We ran PBEsol at r2SCAN's lattice on the C(O)-Y(Hf) associate in monoclinic HfO2 (q = +3, 3-coordinate O site, point group C1) and found that its ⟨d(C–O)⟩ over 2 O neighbors of the defect C is 1.293 Å.
When the reaction N-H* + MoO2Cl2 → N-MoO2Cl* + HCl at a full inhibitor layer of 1,2-ethanedithiol (bound by ethanedithiol + NH2* → C2H5S2* + NH3; 3.4 per nm²) on amorphous Si3N4 with 4.3 NH2 and 4.3 NH per nm² (1.16 nm² cell) is calculated with optB88-vdW//r2SCAN+rVV10 (remark: not checked against measurements; its edge-sharing tetrahedra may be unusually reactive; one patch of a glass that a learned potential made; the reference layer relaxed to a lower form; the slab has a lower form), the E_TS relative to the separated reactants is 0.62 eV, the ΔE‡ (from the adsorbed state) is 1.32 eV, the reaction energy with the products still adsorbed, referenced to the separated reactants is 0.26 eV and the reaction energy to the fully separated products, referenced to the separated reactants is 0.34 eV.
When an O atom (neighbours Ga at 1.81 Å (which has 4 O), Ga at 1.82 Å (4 O), Zn at 1.96 Å (4 O)) in amorphous-phase InGaZnO4 (defect-free quenched configuration #3, spectral broadening 1 eV, measured ZnO peak used as the energy calibration standard) is calculated with r2SCAN with a full core hole (remark: such values missed their lab check; a learned potential made the glass), the oxygen K-edge XAS onset (0.25 Mb cross-section threshold) is 532.78 eV, the centre of gravity of the oxygen K-edge X-ray absorption spectrum over 528–548 eV is 538.95 eV and the O K-edge XAS peak position (only peak) is 536.2 eV.
When the reaction Ru(dmbd)* → Ru* + dmbd* on Ru(0001) (dmbd: 2,3-dimethylbutadiene) is calculated with RPBE//rev-vdW-DF2 (remark: DFT didn't follow the whole path), the forward barrier E_a,fwd, referenced to the adsorbed reactant is 1.56 eV.
When the surface reaction CH3CH(CH3)NC(CH3)NC(CH2)CH3* + O* ⟶ CH3CH(CH3)NC(CH3)NC(CH2)CH2* + OH* on the Cu(111) slab is calculated with RPBE//rev-vdW-DF2 (remark: not checked against measurements), the reaction energy at infinite separation of the adsorbed species is -0.03 eV.
We ran r2SCAN+rVV10 on wurtzite-structure BeO with 41.7% of its cation sites occupied by Mg (zero stress, one Be28Mg20O48 special quasirandom structure (SQS)) (remark: not checked against measurements) and found that its a-axis length is 2.967 Å and its c-axis length is 4.580 Å.
When the band of the bend of CH bonded to two C and Hf (mixed with the Si-O stretch of OH bonded to Si; the 5th highest in wavenumber of 6 such; 2 modes per cell) at the reacting site after the step O-H* + HfCp(NMe2)3 → O-Hf(C5H5)(NMe2)2* + HNMe2 on OH-terminated α-cristobalite SiO2(101) with 4.9 single Si-OH groups per nm² (cell area 1.6 nm²) is calculated with r2SCAN+rVV10 (remark: such values missed their lab check in r2SCAN+rVV10; the product may have lower forms), the intensity-weighted centroid of the harmonic frequencies is 909 cm⁻¹.
When the F(O)-F(O) associate in cubic O3Y2 (lowest-energy configuration for each charge state) is calculated with HSE (remark: the supercell may bias an open shell's anisotropy; not checked against measurements), the formation enthalpy change ΔH_f of the defect (q = -1, E_F = E_VBM) at -1.5% hydrostatic volumetric strain is 144 meV, the formation enthalpy change ΔH_f of the defect (q = -1, E_F = E_VBM) at +1.5% hydrostatic volumetric strain is -145 meV, the change in defect formation energy at -2% biaxial strain in the (001) plane, most favorable orientation, charge state -1, Fermi level at the VBM is 136 meV, the change in defect formation energy at +2% biaxial strain in the (001) plane, most favorable orientation, charge state -1, Fermi level at the VBM is -251 meV, the strain-induced shift in formation energy for the lowest-energy defect orientation, uniaxial stress along [110], -1% strain, q = -1, E_F = E_VBM is 13 meV and the strain-induced shift in formation energy for the lowest-energy defect orientation, uniaxial stress along [110], +1% strain, q = -1, E_F = E_VBM is -62 meV.
We ran rev-vdW-DF2 on the decomposition of surface-bound CHCHC to surface-bound CCHC and hydrogen adatom on Ir(211) and found that its C-H bond length in the transition state (breaking bond) is 1.57 Å, its magnitude of the imaginary frequency at the transition state in the rigid-slab approximation is 1013 cm⁻¹, its Q_ads^TS (Bader, net) is -0.57 e and its ZPVE correction to the forward barrier height is -0.15 eV.
We ran ωB97X-D3(BJ) on the pre-reaction complex for MoO2Br2 + Si(OH)(NH2)3 → MoO(OSi(NH2)3)(OH)Br2 in the gas phase (singlet; second reactant: a molecular model of a silanol on nitride; surface modeled: silicon nitride) and found that its entropy relative to the separated reactants at 298 K and 1 bar is -192.6 J/(mol K), its additional inter-reactant Mo–N bond distance is 2.26 Å, its bond order (Mayer) of the additional Mo···N bonding interaction between the reactants is 0.51 and its Hirshfeld charge of the first reactant fragment is -0.22 e.
We ran ωB97M-V//r2SCAN+rVV10 on the reaction Hf* + 4 F* + 2 Sn(acac)2(g) → Hf vacancy + HfF2(acac)2(g) + 2 SnF(acac)(g) at a top Hf atom (originally bonded to already come out onto the surface, 6.3 Å from its site, and has 6 F) on fluorine-terminated m-HfO2(-111) with a F surface density of 18.3 nm⁻² (on a reconstructed surface, cell area 1.31 nm²) (remark: r2SCAN+rVV10 missed its lab check on which materials etch; the surface has many rebuilt forms, and lower ones may exist; the surface is metastable, as it has a lower form) and found that its ΔE_rxn per atom removed (overall reaction) is 1.90 eV.
We ran r2SCAN ΔSCF on r2SCAN+rVV10 geometries on a surface Al atom (bonded to F and 3 O; 1.6 Å below the adsorbate-free surface's top heavy atom) beside intact adsorbed AlCl3 on amorphous Al2O3 with 7.2 F per nm² (coverage 0.90 per nm²) (remark: its lab check passed, but had no case like this; one small patch, and a learned potential made the glass; the surface is metastable, as it has a lower form; a bond of the surface opens) and found that its Al 2p3/2 binding energy shift relative to the substrate peak is -0.18 eV, its Al 2p3/2 CLS in the initial-state approximation, relative to the substrate peak is -0.58 eV and its final-state relaxation term in BE(Al 2p3/2) − BE(substrate Al 2p3/2) is 0.40 eV.
When a Ga atom (in C4H10Ga; bonded to 2 C, and to 2 Ni and Al of the surface) of reacted GaEt3 (split into C4H10Ga (on Al and Ni) and C2H5 (on Al and Ni)) on clean NiAl(110) (at a coverage of 1.08/nm²) is calculated with PBEsol ΔSCF on r2SCAN+rVV10 geometries (remark: not checked against measurements; other products may be lower), the core-level Ga 2p3/2 binding-energy shift (relative to Ga bonded to 3 C in gaseous GaEt3, after adding the adsorbate-free surface's work function) is -1.82 eV.
When Mn substituting for Ru at the metastable form of the coincidence interface of RuAl(110) with O-terminated α-quartz SiO2(0001) (A = 1.26 nm² per solute, coincidence lattice of 10:6 surface meshes, azimuthal rotation 0°, SiO2 strained by 1.1% and -1%) is calculated with RPBE (remark: not checked against measurements; an idealized interface, with no sites tried inside the SiO2; the partner has distorted; the clean interface may be only metastable; the host has moments that may be an artifact; the interface was relaxed in a higher electronic state), the solute binding energy at the most stable site relative to a substitutional site in bulk RuAl, negative if bound is -1.54 eV.
When the gas-phase reaction NH3 + cyclo[OSiH2OSiH2] → NH2SiH2OSiH2OH (second reactant: a molecular model of a siloxane ring of two Si; surface modeled: silica) is calculated with ωB97M-V//ωB97X-D3(BJ) (remark: not checked against measurements), the ΔH‡ (298 K, singlet path, vs. separated reactants) is 38.1 kJ/mol.
When a C atom (in C6H18N3O3Zr; bonded to 2 H, N and O) of the adsorbed product of the step O-Zr(NMe2)3* + O3 → O-Zr(NMe2)2(NMeCH2-OOOH)* (earlier: Zr(NMe2)4 binds at O-H and loses NMe2 as HNMe2) on OH-terminated m-ZrO2(-111) (4.5 bridging OH nm⁻²) (at a coverage of 0.75/nm²) is calculated with r2SCAN on r2SCAN+rVV10 geometries (remark: the product may have lower forms), the C Bader charge (ground state) is 0.80 e, the final-state Bader charge of C, including the core-hole charge is -0.29 e and the adsorbate Bader electron gain in the core-hole state (overstates charge transfer) is 0.17.
When a vacancy of Si next to interstitial H in diamond cubic Si (Fd-3m) (charge -1, spin 1, about C3v symmetry, nucleus: Si with 4 Si at 2.36 Å, 3.95 Å from the atom with the most spin, mean of 3 alike) is calculated with HSE (remark: the ground state is unsure; the isotropic part lacks core polarization), the isotropic ²⁹Si hyperfine parameter A_iso is -9.58 MHz and the silicon-29 dipolar hyperfine coupling constant (A∥ − A_iso)/2 is -1.53 MHz.
When an O atom (neighbours Ga at 1.99 Å (which has 5 O), In at 2.08 Å (5 O), In at 2.13 Å (5 O), In at 2.63 Å (6 O); 2.96 Å from the defect) at an O vacancy (charge +1; the missing O was bonded to 1 In, 1 Ga and 1 Zn; nearest metals In at 2.2 Å, Ga at 2.5 Å, Zn at 2.6 Å, Zn at 2.7 Å and In at 3.4 Å) in non-crystalline In–Ga–Zn oxide with [In]:[Ga]:[Zn] = 3:2:1 is calculated with HSE06 on r2SCAN geometries (remark: not checked against measurements; a learned potential made the glass; it may ionize in a larger cell; this form is never the stable one in HSE06), the isotropic component of the ¹⁷O hyperfine tensor is -67.4 MHz, the smallest-magnitude principal value of the ¹⁷O hyperfine tensor is -61.8 MHz, the intermediate-magnitude ¹⁷O A-tensor principal component is -62.3 MHz and the largest-magnitude ¹⁷O A-tensor principal component is -78.0 MHz.
When the reaction MoH2(EtCp)2* + O* → MoH2(cyclo[C(CH2CH2)CHCHCHCH])(EtCp)* + OH* on Mo(110) is calculated with optB88-vdW//rev-vdW-DF2 (remark: the same calculation in rev-vdW-DF2 missed its lab check), the reaction barrier referenced to the separately adsorbed reactants is 2.32 eV.
When V_O + N near the interface of a-Al2O3 on a-InGa3Zn2O8 (a-InGa3Zn2O8 side of interface 1, d = 0.3 Å) is calculated with HSE (remark: one site in one model), the integrated spin density in charge state +4 is 1 μ_B, the N–O bond length, the shortest bond of the N atom, in charge state +4 is 1.132 Å, the IAO-based partial atomic charge on N at total charge +4 is 0.06 e and the Hirshfeld spin on the main spin-bearing atom, N, q = +4 is 0.47 μ_B.
We ran r2SCAN+rVV10//rev-vdW-DF2 on the reaction CH3C* → CH3* + C* on N-terminated ε-TaN(10-11) (remark: the same calculation in rev-vdW-DF2 missed its lab check) and found that its forward barrier E_a,fwd, referenced to the adsorbed reactant is 1.84 eV.
When Ge-Si bond oxidation in an aqueous medium with H2O2 as the oxidizing agent (SiGe represented by a Ge(GeH3)(SiH3)(OH)-SiH3 cluster) (3 extra explicit H2O, [etchant] = 1 M, multistep oxidation pathway) is calculated with ωB97M-V/SMD//B3LYP-D4 (remark: this method missed its lab check), the Gibbs energy change ΔG for forming the prereaction complex from the separated reactants at 25 °C is 20.0 kJ/mol, the Gibbs activation energy ΔG‡ of TS1 measured from the separate reactants (2 H transfers with formation of the Si-O bond, 25 °C) is 85.0 kJ/mol, the Gibbs free energy change from the isolated reactants to the first intermediate, in which the bond remains intact, at 25 °C is 45.9 kJ/mol, the relative Gibbs free energy of intermediate 2 at 25 °C (bond broken and not replaced, separated reactants = 0) is 43.9 kJ/mol, the Gibbs energy of the third transition state relative to the separated reactants (Ge-O forms and O-O breaks, 25 °C) is 73.9 kJ/mol and the ΔG(separated reactants → product complex) at 25 °C is -427.3 kJ/mol.
We ran scalar-relativistic CCSD(T) on an isolated pair of neutral B and Hf atoms (lowest electronic state found, relative to the separate atoms) (remark: not checked against measurements) and found that its pair potential V(r) at r = 0.15 Å is 10614.4 eV, its pair potential V(r) at r = 0.2 Å is 5842.9 eV, its pair potential V(r) at r = 0.25 Å is 3539.4 eV, its pair potential V(r) at r = 0.35 Å is 1562.6 eV, its pair potential V(r) at r = 0.4 Å is 1086.3 eV and its pair potential V(r) at r = 0.45 Å is 772.0 eV.
When an O atom (bonded to 3 Al at 1.77 to 1.87 Å; 4.3 Å from the defect's centre; 4.6 Å into the amorphous Al2O3 from the interface) at an O vacancy (charge 0; 0.4 Å into the amorphous Al2O3 from the interface) in a stack of a-Al2O3/a-InGaZnO4 stack is calculated with PBEsol ΔSCF on HSE06 geometries (remark: atoms' shifts narrowly missed their lab check; one small model of the interface; includes a wider rearrangement of the stack; the band offset between the layers probably has the wrong sign), the E_B − ⟨E_B⟩ for O 1s (average taken inside the amorphous InGaZnO4 without the defect) is -0.20 eV, the initial-state (IS) core-level shift ΔE_IS of O 1s, with the mean binding energy inside the defect-free amorphous InGaZnO4 taken as zero is -1.53 eV and the final-state shift ΔE_FS(O 1s) vs. the mean line inside a-InGaZnO4 without the defect is 1.33 eV.
We ran optB88-vdW//rev-vdW-DF2 on the reaction Ti(NH2)CpCl2* → TiCp(NH)Cl2* + H* on N/Ti-terminated TiN(100) (remark: this method puts whole depositions too far uphill) and found that its reaction energy at infinite separation of the adsorbed species is 0.87 eV.
We ran rev-vdW-DF2 with HSE06 band edges on Ni(Sn) in rutile O2Sn (P42/mnm) (chemical potentials referenced to the elemental phases) (remark: not checked against measurements) and found that its formation energy ΔE_f with the Fermi level at the center of the bandgap is 3.89 eV and its stable charge state q at midgap E_F is 0.00 e.
When the reaction HfF4(OH2)(g) + e⁻ → HfF3(OH2)⁻(g, weakly bound fragment complex) + F(g) is calculated with ωB97M-V//ωB97X-D3(BJ) (remark: not checked against measurements), the 0 K thermochemical threshold energy is 6.11 eV.
When the gas-phase electron–TaCl4Br collision process yielding the TaCl4⁺ fragment ion, a neutral Br atom and 2 free electrons is calculated with B2GP-PLYP-D3(BJ)//ωB97X-D3(BJ) (remark: not checked against measurements), the 0 K thermochemical threshold energy is 10.13 eV.
We ran DD-r2SCAN on the O(F)-H(i) associate in fluorite CaF2 (lowest-energy configuration for each charge state) (remark: not checked against measurements) and found that its lowest principal value of the force dipole tensor at defect charge q = 0 (positive when it dilates the crystal) is 0.6 eV, its intermediate principal elastic dipole component, charge 0 (sign convention: positive = expansive) is 3.3 eV and its P_1 in the 0 charge state (elastic dipole principal values ordered P_1 ≥ P_2 ≥ P_3, positive for dilatation of the crystal) is 3.3 eV.
When MeOH adsorbed on Co(0001), with a full layer of H in fcc hollows (molecular adsorption, coverage 1.19 nm⁻²) is calculated with vdW-DF2 (remark: not checked against measurements), the adsorption energy E_ads (negative = exothermic) is -0.23 eV.
We ran rev-vdW-DF2 on the reaction Si2* → 2 Si* on Al-terminated θ-CuAl2(001) (remark: not checked against measurements) and found that its reaction energy at infinite separation of the adsorbed species is -0.65 eV.
When gaseous SnMe(OMe)2 (name: dimethoxo(methyl)tin) is calculated with ωB97M-V//ωB97X-D3(BJ) (remark: not checked against measurements), the VIE is 7.98 eV, the IE_ad is 7.01 eV, the EA_vert is 1.75 eV, the EA_ad is 2.45 eV and the E(neutral) − E(anion) at the anion's equilibrium geometry is 2.92 eV.